DFT results

With r2SCAN+rVV10, we obtain for LaTe₂ (Immm) a me* of 0.29 m_e.

Calculations on Mg₃CaSr₃ (Cmmm) with r2SCAN yield an average Bader volume per Sr atom of 29.9 Å^3, an average Bader volume per Ca atom of 23.5 Å^3 and an average Bader volume per Mg atom of 54.5 Å^3.

With r2SCAN, we obtain for NaH5P2O6 (Cc) an energy above hull (E_hull) of 7 meV per atom, a cohesive energy per atom of 4.17 eV atom⁻¹ and a volumetric mass density of 2.16 g cm⁻³.

Calculations on TiSi₂O₆ (Pbca) with r2SCAN yield an average Bader volume per Ti atom of 8.3 Å^3, an average Bader volume per Si atom of 2.8 Å^3 and an average Bader volume per O atom of 18.7 Å^3.

Calculations on Cs2ZrO3 (Cmcm) with r2SCAN shifted to the HSE06 gap yield a refractive index at 589 nm for light polarized along a of 1.83, a refractive index for 589 nm light polarised parallel to the b-axis of 1.88 and an index of refraction for c-polarized light (589 nm) of 1.85.

With r2SCAN, we obtain for Ta2NbPt3 (Pmma) a reflectance (λ = 450 nm) of 55 %, a reflectance (λ = 550 nm) of 62 %, a reflectance (λ = 633 nm) of 63 % and a reflectance (λ = 650 nm) of 62 %.

With HSE06, we obtain for Rb2TiCl4 (I4/mmm) a max abs(m) in Ti atomic spheres of 1.54 Bohr magnetons.

Calculations on CrTiP₃O₁₂ (P1) with r2SCAN+U yield a saturation magnetization of 0.053 T.

With r2SCAN+rVV10, we obtain for AuPd₂Br₆ (C2/m) a theoretical Eg^dir of 0.29 eV and a theoretical Eg^SOC of 0.18 eV.

Calculations on InSr₂ (P6̄2m) with r2SCAN yield a 11 component of the elastic stiffness tensor in Voigt notation of 36.1 GPa, a 12 component of the elastic stiffness tensor in Voigt notation of 13.5 GPa, a 13 component of the elastic stiffness tensor in Voigt notation of 17.9 GPa, a 33 component of the elastic stiffness tensor in Voigt notation of 32.6 GPa and a 44 component of the elastic stiffness tensor in Voigt notation of 19.1 GPa.

Calculations on TiRb₂TeSeS (C2/m) with r2SCAN+rVV10 yield a per-atom electron population of the occupied Rb(4p) states of 6.0, a Rb 4p-band center vs. VBM (occupied states) of -10.59 eV, a per-atom electron population of the occupied Ti(3d) states of 2.7, a Ti 3d-band center vs. VBM (occupied states) of -1.95 eV, a per-atom electron population of the occupied Te(5s) states of 1.8 and a Te 5s-band center vs. VBM (occupied states) of -9.37 eV.

With r2SCAN, we obtain for ZnRhMg₃ (Pmmn) an imaginary part of the interband dielectric function at 3 eV of 11 and an imaginary part of the interband dielectric function at 5 eV of 3.7.

With r2SCAN, we obtain for GaHf₂Sb₃ (P4̄m2) an E_f of -0.51 eV atom⁻¹.

Calculations on LiScI₄O₁₂ (P1̄) with r2SCAN+rVV10 yield a hole effective mass at 5° from [111] of 2.0 m_e, a hole effective mass at 25° from [11̄0] of 3.1 m_e and a hole effective mass at 15° from [111̄] of 7.8 m_e.

Calculations on AgRh₃Sr₂Sb₄ (P4̄m2) with r2SCAN yield a shortest Rh–Sb distance of 2.62 Å, a shortest Ag–Sb distance of 2.74 Å and a shortest Sr–Sb distance of 3.51 Å.

Calculations on NpNa₆O₆ (R3̄) with r2SCAN+U yield a volume per atom of 13.8 Å³/atom.

With r2SCAN, we obtain for ZnY₂Se (Cmcm) an imaginary part of the interband dielectric function at 0.5 eV of 41, an imaginary part of the interband dielectric function at 0.75 eV of 43, an imaginary part of the interband dielectric function at 1 eV of 30, an imaginary part of the interband dielectric function at 1.25 eV of 23, an imaginary part of the interband dielectric function at 1.5 eV of 15 and an imaginary part of the interband dielectric function at 2 eV of 7.4.

Calculations on AgMg₁₂Sc₃ (P4/mmm) with r2SCAN yield a d ln μ/d ln V of the magnetic moment μ of 0.48 and a bulk modulus of 46.4 GPa.

With HSE06, we obtain for C₂₂H₃₂N₆O₆ (P1̄) a theoretical bandgap energy of 4.24 eV.

Calculations on V₂AuO₆ (C2/c) with r2SCAN+U yield a shortest V–O distance of 1.67 Å and a shortest Au–O distance of 2.06 Å.

Calculations on Ce₂ONSe (P3m1) with r2SCAN yield an ε′(633 nm) of 12 and an ε2 at 633 nm of 1.3.

Calculations on Tl₂Ba (P6₃/mmc) with r2SCAN yield an unscreened Drude plasma energy of 1.84 eV, a lowest of the three principal unscreened plasma energies of 1.40 eV, a ħω of the lowest plasmon of 8.60 eV, a localised surface plasmon Q factor (−ε1/ε2) for 633 nm light of 0.50, a solar absorptance at zero transmittance of 39 % and a luminous transmittance of a 10 nm thick film of 26 %.

With r2SCAN+rVV10, we obtain for C₁₂H₂₂CoN₄O₆ (P1̄) an effective mass of holes at 3° to the a-axis of 19 m_e.

Calculations on Re₂CoCsO₈ (C2/m) with r2SCAN+U yield a magnetic moment at the Co site of 1.93 Bohr magnetons.

With r2SCAN, we obtain for Fe3RhPt2 (P4/mmm) a plasma frequency ωp of 3.57 eV, a Fermi velocity vF (rms) of 3.44 ×10⁵ m/s, a resistivity–mean free path product (ρλ) of 14.3 ×10⁻¹⁶ Ω m², a minimum plasma frequency of 3.02 eV, a ħω_p (max) of 4.46 eV and a best-axis ρλ of 9.83 ×10⁻¹⁶ Ω m².

With r2SCAN+rVV10 shifted to the HSE06 gap, we obtain for C₁₆H₁₆ClNO₃ (P2₁) a refractive index in the long-wavelength limit of 1.84, an optical dielectric constant of 3.38, an index of refraction at 589 nm of 1.95, a double refraction at long wavelengths of 0.387, a Δn at 589 nm of 0.520 and a Vd of 8.4.

Calculations on Ru₅W (P6̄2m) with r2SCAN yield an E_f of -0.03 eV atom⁻¹.

Calculations on FeCl₂ (C2/m) with r2SCAN+U+rVV10 yield a hole effective mass along a of 2.8 m_e and a hole effective mass along [010] of 15 m_e.

Calculations on CoS₆F₂ (P1̄) with r2SCAN+rVV10 yield an average Co Bader charge of 1.36 e, an average S Bader charge of 0.03 e and an average F Bader charge of -0.75 e.

Calculations on Al₂AuPd₈ (C2/m) with r2SCAN yield a shortest Pd–Al distance of 2.53 Å and a shortest Pd–Au distance of 2.66 Å.

Calculations on K4V2O3(SO4)4 (P-1) with r2SCAN yield a per-atom electron population of the occupied O(2p) states of 4.8 and an O 2p-band center vs. VBM (occupied states) of -2.75 eV.

Calculations on Cs6CdCl8 (Fm-3m) with HSE06 yield a theoretical bandgap energy of 5.21 eV.